Computed values

formula & symmetry & method & result \\
\hline
GaIr$_3$W$_2$ & P4/mmm, No. 123 & DFT-r2SCAN & W 5d PDOS at E$_F$ (states/eV/W atom) 0.46; Ir 5d PDOS at E$_F$ (states/eV/Ir atom) 0.22; Ga 4s PDOS at E$_F$ (states/eV/Ga atom) 0.006; Ga 4p PDOS at E$_F$ (states/eV/Ga atom) 0.097 \\
Cu$_2$SiTe$_4$ & P-42m, No. 111 & r2SCAN+rVV10 & Cu 3d PDOS at E$_F$ (states/eV/Cu atom) 0.40; Si 3p PDOS at E$_F$ (states/eV/Si atom) 0.071; Te 5s PDOS at E$_F$ (states/eV/Te atom) 0.009; Te 5p PDOS at E$_F$ (states/eV/Te atom) 0.87 \\
MnCu4Zn7 & P-1 & DFT-r2SCAN & Mn 3d PDOS at E$_F$ (states/eV/Mn atom) 0.55; Cu 3d PDOS at E$_F$ (states/eV/Cu atom) 0.072; Zn 3d PDOS at E$_F$ (states/eV/Zn atom) 0.007 \\
CoNiZnGa & F-43m & DFT-r2SCAN & Co 3d PDOS at E$_F$ (states/eV/Co atom) 0.39; Ni 3d PDOS at E$_F$ (states/eV/Ni atom) 0.28; Zn 3d PDOS at E$_F$ (states/eV/Zn atom) 0.014; Ga 4s PDOS at E$_F$ (states/eV/Ga atom) 0.026; Ga 4p PDOS at E$_F$ (states/eV/Ga atom) 0.21 \\
GaAuMg$_3$ & C2/m, No. 12 & DFT-r2SCAN & Au 5d PDOS at E$_F$ (states/eV/Au atom) 0.052; Ga 4s PDOS at E$_F$ (states/eV/Ga atom) 0.098; Ga 4p PDOS at E$_F$ (states/eV/Ga atom) 0.49 \\
Ba2NiTe2F2 & P-4m2 & DFT-r2SCAN & Ba 5d PDOS at E$_F$ (states/eV/Ba atom) 0.12; Ni 3d PDOS at E$_F$ (states/eV/Ni atom) 1.16; Te 5s PDOS at E$_F$ (states/eV/Te atom) 0.010; Te 5p PDOS at E$_F$ (states/eV/Te atom) 0.70; F 2p PDOS at E$_F$ (states/eV/F atom) 0.011 \\
Cu$_2$IrNiSc$_4$ & R-3m, No. 166 & DFT-r2SCAN & Sc 3d PDOS at E$_F$ (states/eV/Sc atom) 0.57; Ni 3d PDOS at E$_F$ (states/eV/Ni atom) 0.45; Ir 5d PDOS at E$_F$ (states/eV/Ir atom) 0.18; Cu 3d PDOS at E$_F$ (states/eV/Cu atom) 0.11 \\
Al$_{11}$Mg$_{17}$Si & Cm, No. 8 & DFT-r2SCAN & Al 3p PDOS at E$_F$ (states/eV/Al atom) 0.30; Si 3p PDOS at E$_F$ (states/eV/Si atom) 0.30 \\
Mg$_{23}$Ce$_6$Sb & Fm-3m, No. 225 & DFT-r2SCAN & Ce 5d PDOS at E$_F$ (states/eV/Ce atom) 1.44; Ce 4f PDOS at E$_F$ (states/eV/Ce atom) 0.40; Sb 5s PDOS at E$_F$ (states/eV/Sb atom) 0.011; Sb 5p PDOS at E$_F$ (states/eV/Sb atom) 0.070 \\
Th$_4$Si$_2$AsSe & I4/mmm, No. 139 & r2SCAN+rVV10 & Th 6d PDOS at E$_F$ (states/eV/Th atom) 0.57; Th 5f PDOS at E$_F$ (states/eV/Th atom) 0.35; Si 3p PDOS at E$_F$ (states/eV/Si atom) 0.25; As 4s PDOS at E$_F$ (states/eV/As atom) 0.003; As 4p PDOS at E$_F$ (states/eV/As atom) 0.090; Se 4p PDOS at E$_F$ (states/eV/Se atom) 0.043 \\
Rh$_3$SrAs$_2$ & C2/m, No. 12 & DFT-r2SCAN & Sr 4d PDOS at E$_F$ (states/eV/Sr atom) 0.21; Rh 4d PDOS at E$_F$ (states/eV/Rh atom) 0.54; As 4s PDOS at E$_F$ (states/eV/As atom) 0.020; As 4p PDOS at E$_F$ (states/eV/As atom) 0.26 \\
IrCoV$_2$ & P4/mmm, No. 123 & DFT-r2SCAN & V 3d PDOS at E$_F$ (states/eV/V atom) 1.28; Co 3d PDOS at E$_F$ (states/eV/Co atom) 0.72; Ir 5d PDOS at E$_F$ (states/eV/Ir atom) 0.42 \\
Ag$_4$RhCa$_5$ & P4/mmm, No. 123 & DFT-r2SCAN & Ca 3d PDOS at E$_F$ (states/eV/Ca atom) 0.64; Rh 4d PDOS at E$_F$ (states/eV/Rh atom) 0.35; Ag 4d PDOS at E$_F$ (states/eV/Ag atom) 0.027 \\
Cu$_3$Sr$_2$As$_4$ & P-4m2, No. 115 & DFT-r2SCAN & Sr 4d PDOS at E$_F$ (states/eV/Sr atom) 0.086; Cu 3d PDOS at E$_F$ (states/eV/Cu atom) 0.086; As 4s PDOS at E$_F$ (states/eV/As atom) 0.018; As 4p PDOS at E$_F$ (states/eV/As atom) 0.26 \\
VRh$_2$Si & Cmcm, No. 63 & DFT-r2SCAN & Rh 4d PDOS at E$_F$ (states/eV/Rh atom) 0.48; V 3d PDOS at E$_F$ (states/eV/V atom) 1.23; Si 3p PDOS at E$_F$ (states/eV/Si atom) 0.16 \\
face-centered cubic Rh & - & DFT-r2SCAN & Rh 4d PDOS at E$_F$ (states/eV/Rh atom) 1.19 \\